Computed values

Within r²SCAN, MgAg5In2 (space group I4/mmm) (remark: metallic, and in good metals electrons carry most of the heat) is found to have a B/G ratio of 4.56, a compressional wave velocity of 3.49 km s⁻¹, a transverse elastic wave velocity v$_t$ of 1.44 km s⁻¹, a Debye velocity of 1.63 km s⁻¹, a Debye temperature (Θ$_D$) of 183 K and a κ$_L$,min of 0.50 W/(m K).
Ba$_2$SrUO$_6$ (space group No. 14) was studied in r²SCAN, where its B/G ratio equals 2.38, its compressional wave velocity equals 4.79 km s⁻¹, its transverse elastic wave velocity v$_t$ equals 2.49 km s⁻¹, its Debye velocity equals 2.79 km s⁻¹, its Debye temperature (Θ$_D$) equals 320 K and its κ$_L$,min equals 0.81 W/(m K).
Sr$_3$Ti$_2$VO$_9$ (space group No. 12) was studied in r²SCAN+U, where its B/G ratio equals 1.56, its compressional wave velocity equals 8.07 km s⁻¹, its transverse elastic wave velocity v$_t$ equals 4.75 km s⁻¹, its Debye velocity equals 5.26 km s⁻¹, its Debye temperature (Θ$_D$) equals 688 K and its κ$_L$,min equals 1.9 W/(m K).
Within r²SCAN, TlC$_3$H$_2$Se (space group No. 2) is found to have a B/G ratio of 2.06, a compressional wave velocity of 2.40 km s⁻¹, a transverse elastic wave velocity v$_t$ of 1.30 km s⁻¹, a Debye velocity of 1.46 km s⁻¹, a Debye temperature (Θ$_D$) of 173 K and a κ$_L$,min of 0.44 W/(m K).
Within r²SCAN, YCo$_2$Cu (space group No. 160) (remark: metallic, and in good metals electrons carry most of the heat) is found to have a B/G ratio of 2.53, a compressional wave velocity of 4.87 km s⁻¹, a transverse elastic wave velocity v$_t$ of 2.48 km s⁻¹, a Debye velocity of 2.77 km s⁻¹, a Debye temperature (Θ$_D$) of 325 K and a κ$_L$,min of 0.84 W/(m K).
MgNi$_4$Al$_3$ (space group No. 123) was studied in r²SCAN (remark: metallic, and in good metals electrons carry most of the heat), where its B/G ratio equals 2.01, its compressional wave velocity equals 6.42 km s⁻¹, its transverse elastic wave velocity v$_t$ equals 3.51 km s⁻¹, its Debye velocity equals 3.92 km s⁻¹, its Debye temperature (Θ$_D$) equals 505 K and its κ$_L$,min equals 1.4 W/(m K).
Within r²SCAN+rVV10, Ca$_3$Cu$_2$Ge$_2$P$_4$ (space group No. 164) (remark: metallic, and in good metals electrons carry most of the heat) is found to have a B/G ratio of 2.78, a compressional wave velocity of 4.69 km s⁻¹, a transverse elastic wave velocity v$_t$ of 2.31 km s⁻¹, a Debye velocity of 2.60 km s⁻¹, a Debye temperature (Θ$_D$) of 283 K and a κ$_L$,min of 0.70 W/(m K).
HfTiRuIr (space group No. 216) was studied in r²SCAN (remark: metallic, and in good metals electrons carry most of the heat), where its B/G ratio equals 5.70, its compressional wave velocity equals 4.43 km s⁻¹, its transverse elastic wave velocity v$_t$ equals 1.67 km s⁻¹, its Debye velocity equals 1.90 km s⁻¹, its Debye temperature (Θ$_D$) equals 224 K and its κ$_L$,min equals 0.68 W/(m K).
CaFeTeO$_6$ (space group No. 149) was studied in r²SCAN+U, where its B/G ratio equals 2.08, its compressional wave velocity equals 6.12 km s⁻¹, its transverse elastic wave velocity v$_t$ equals 3.31 km s⁻¹, its Debye velocity equals 3.70 km s⁻¹, its Debye temperature (Θ$_D$) equals 472 K and its κ$_L$,min equals 1.3 W/(m K).
Within r²SCAN+U+rVV10, NiTeO$_4$ (space group No. 10) is found to have a B/G ratio of 1.54, a compressional wave velocity of 4.81 km s⁻¹, a transverse elastic wave velocity v$_t$ of 2.84 km s⁻¹, a Debye velocity of 3.14 km s⁻¹, a Debye temperature (Θ$_D$) of 410 K and a κ$_L$,min of 1.1 W/(m K).
C$_9$H$_{10}$O$_4$ (space group No. 2) was studied in r²SCAN+rVV10, where its B/G ratio equals 2.16, its compressional wave velocity equals 4.06 km s⁻¹, its transverse elastic wave velocity v$_t$ equals 2.18 km s⁻¹, its Debye velocity equals 2.43 km s⁻¹, its Debye temperature (Θ$_D$) equals 354 K and its κ$_L$,min equals 1.1 W/(m K).
BaIn$_2$Te$_2$S$_2$ (space group No. 66) was studied in r²SCAN+rVV10, where its B/G ratio equals 1.81, its compressional wave velocity equals 3.19 km s⁻¹, its transverse elastic wave velocity v$_t$ equals 1.80 km s⁻¹, its Debye velocity equals 2.00 km s⁻¹, its Debye temperature (Θ$_D$) equals 185 K and its κ$_L$,min equals 0.37 W/(m K).